First-principles data

DFT (PBEsol) run on Al₃InP₂As₂ [R3m], +1% isotropic strain within the (0001) plane finished: wavenumber of the lowest-lying optical phonon at the Brillouin zone centre (negative if imaginary) = 50.98 cm^-1, average high-frequency dielectric constant = 9.651, static refractive index n(0) averaged over directions = 3.107, signed birefringence (nε − nω) = -0.003